DFT results

compound & space group & method & V/N [Å3/atom] \\
\hline
Sc$_5$Si$_3$N & P6$_3$/mcm & r2SCAN & 17.2 \\
ZnCrRhO$_4$ & P4$_1$22 & r2SCAN+U & 10.7 \\